Computed values

PtCd3 (space group C2/m) by DFT (LDA) → average volume per atom 17.7 Å³/atom
Sb₂ScAlO₆ (space group R3m) by DFT (r2SCAN) → average volume per atom 13.0 Å³/atom